Crystal	Case	Method	Remark	Result
β-Si3N4(0001) with 6.0 NH2 and 6.0 NH per nm²	C atom (in a molecule with no bond to the surface; bonded to 4 C; one of 2 alike) of intact adsorbed 2,2,6,6-tetramethyl-3,5-heptanedione (enol), coverage 0.67 per nm²	r2SCAN ΔSCF on r2SCAN+rVV10 geometries	not checked against measurements	core-level C 1s binding-energy shift (relative to C bonded to 4 C in gaseous Hthd, a mean over 2 such atoms) -0.92 eV; initial-state part of the C 1s shift (relative to C bonded to 4 C in gaseous Hthd, a mean over 2 such atoms) -0.15 eV; final-state (screening) part of the C 1s shift (relative to C bonded to 4 C in gaseous Hthd, a mean over 2 such atoms) -0.77 eV
pristine GaAs(110)	C atom (bonded to 3 H and C; one of 4 alike) of intact adsorbed Si(OEt)4, coverage 0.74 per nm²	r2SCAN ΔSCF on r2SCAN+rVV10 geometries	not checked against measurements	C 1s chemical shift with respect to C bonded to 3 H and C in tetraethoxysilane vapor 0.01 eV; initial-state part of the C 1s shift (relative to C bonded to 3 H and C in gaseous Si(OEt)4) 1.39 eV; final-state (screening) part of the C 1s shift (relative to C bonded to 3 H and C in gaseous Si(OEt)4) -1.38 eV
pristine GaN(10-10)	C atom (bonded to 2 H, C and Al, and to Ga of the surface) of intact adsorbed AlEt3, coverage 1.01 per nm²	PBEsol ΔSCF on r2SCAN+rVV10 geometries	not checked against measurements; at best metastable, as a reacted form is lower	XPS chemical shift of C 1s with respect to C bound to 2 H, C and Al in gaseous triethylaluminium -0.01 eV
(0001) face of ruthenium with 25% of its hcp hollows filled by oxygen in a 2×2 superstructure	C atom (bonded to 3 H and Si; C-Si 1.86 Å; one of 2 alike) of intact adsorbed SiMe3(NEt2), coverage 0.99 per nm²	r2SCAN ΔSCF on r2SCAN+rVV10 geometries	not checked against measurements; the hole is probably overscreened in this small cell	core-level C 1s binding-energy shift (relative to C bonded to 3 H and Si in gaseous SiMe3(NEt2), after adding the adsorbate-free surface's work function) -0.14 eV
pristine (101) facet of anatase TiO2	C atom (bonded to 3 H and Al; C-Al 1.95 Å) of intact adsorbed AlMe2Cl, coverage 0.86 per nm²	HSE06 ΔSCF on r2SCAN+rVV10 geometries	not checked against measurements	C 1s BE shift from the vapor-phase Me2AlCl value for C with bonds to 3 H and Al -1.60 eV
clean wz-ZnO(10-10) surface	C atom (in C9H21O3Ti; bonded to H, O and 2 C; C-O 1.44 Å, C-C 1.51 to 1.52 Å; one of 2 alike) of the adsorbed product of the step Ti(OiPr)4 → Ti(OiPr)3* + OiPr*, coverage 0.75 per nm²	PBEsol ΔSCF on r2SCAN+rVV10 geometries	not checked against measurements; the product may have lower forms	core-level C 1s binding-energy shift (relative to C bonded to H, O and 2 C in gaseous Ti(OiPr)4) -0.41 eV
bare Mo(110)	C atom (bonded to H and 2 C, and to Mo of the surface) of intact adsorbed HfCp(NMe2)3, coverage 0.89 per nm²	PBEsol ΔSCF on r2SCAN+rVV10 geometries	not checked against measurements; partly dissociated, with a bond stretched by over 18%	core-level C 1s binding-energy shift (relative to C bonded to H, 2 C and Hf in gaseous HfCp(NMe2)3, after adding the adsorbate-free surface's work function) -0.93 eV
bare amorphous Al2O3	C atom (bonded to 2 H, C and Zn) of intact adsorbed ZnEt2, coverage 0.90 per nm²	r2SCAN ΔSCF on r2SCAN+rVV10 geometries	not checked against measurements; one small patch, and a learned potential made the glass; at best metastable, as a reacted form is lower; a bond of the surface opens	ΔE_B(C 1s) vs. C bonded to 2 H, C and Zn in the free ZnEt2 molecule -0.51 eV; C 1s core-level binding energy shift, initial-state term, relative to C bonded to 2 H, C and Zn in diethylzinc vapor 0.43 eV; final-state (screening) part of the C 1s shift (relative to C bonded to 2 H, C and Zn in gaseous ZnEt2) -0.94 eV